According to hybrid DFT (HSE06), a sheet of AgBrCl (remark: doubtful: the run may have ended in a false, metastable or unconverged electronic or spin state) has a density of states within about 0.4 eV of the Fermi level of 0.704 states/eV per atom.
According to r2SCAN+D3(BJ)-ATM, W3TaS5Se3 (space group No. 1) has a density of states within about 0.4 eV of the Fermi level of 0.245 states/eV per atom.